{"compound": "oxygen vacancy in TiN(001)/monoclinic HfO2(010)/TiN(001) capacitor stack with 7.5 nm⁻² of additional oxygen", "system": "in m-HfO2, 9.7 Å from the outermost atomic plane of the electrode at interface 2, coordinated by 4 Hf, 9.4×10¹³ cm⁻²", "method": "HSE06", "remark": "one site in one model; another charge is nearly as low", "charge state adopted at the electrode's Fermi energy [e]": 1, "change in the electrode's Bader electron count caused by the defect": 0.38, "minimum Hf-Hf distance across the vacant site [Å]": 3.54}